First-principles data

r²SCAN gives Sn₂Pt₆B in C2/m, monoclinic an average atomic basin volume of platinum from Bader analysis of 18.2 Å3, an average atomic basin volume of tin from Bader analysis of 14.9 Å3 and an average atomic basin volume of boron from Bader analysis of 5.8 Å3.

r²SCAN predicts that In₂Zn₃BaO₇ in P6₃mc, hexagonal has an average atomic basin volume of barium from Bader analysis of 25.4 Å3, an average atomic basin volume of zinc from Bader analysis of 10.5 Å3, an average atomic basin volume of indium from Bader analysis of 12.7 Å3 and an average atomic basin volume of oxygen from Bader analysis of 14.0 Å3.

r²SCAN predicts that Fe₈CrNb₃ in R3m, rhombohedral has an average atomic basin volume of niobium from Bader analysis of 14.9 Å3, an average atomic basin volume of chromium from Bader analysis of 12.6 Å3 and an average atomic basin volume of iron from Bader analysis of 12.9 Å3.

r²SCAN gives SnMg₂Ba₂Si in P4mm, tetragonal an average atomic basin volume of barium from Bader analysis of 31.9 Å3, an average atomic basin volume of magnesium from Bader analysis of 8.2 Å3, an average atomic basin volume of tin from Bader analysis of 54.6 Å3 and an average atomic basin volume of silicon from Bader analysis of 50.0 Å3.

r²SCAN predicts that MoCaLiO₄Cl in P2₁/m, monoclinic has an average atomic basin volume of lithium from Bader analysis of 3.5 Å3, an average atomic basin volume of calcium from Bader analysis of 12.5 Å3, an average atomic basin volume of molybdenum from Bader analysis of 11.1 Å3, an average atomic basin volume of oxygen from Bader analysis of 18.8 Å3 and an average atomic basin volume of chlorine from Bader analysis of 33.4 Å3.

r²SCAN predicts that Ga₃Rh₂Sr₄ in C2/m, monoclinic has an average atomic basin volume of strontium from Bader analysis of 23.8 Å3, an average atomic basin volume of rhodium from Bader analysis of 27.6 Å3 and an average atomic basin volume of gallium from Bader analysis of 30.2 Å3.

r2SCAN+rVV10 gives PbPuBr6 in C2/m an average atomic basin volume of lead from Bader analysis of 25.1 Å3, an average atomic basin volume of plutonium from Bader analysis of 19.2 Å3 and an average atomic basin volume of bromine from Bader analysis of 39.2 Å3.

r²SCAN gives RhMo₂V₅ in I4/mmm, tetragonal an average atomic basin volume of vanadium from Bader analysis of 11.1 Å3, an average atomic basin volume of molybdenum from Bader analysis of 17.7 Å3 and an average atomic basin volume of rhodium from Bader analysis of 19.4 Å3.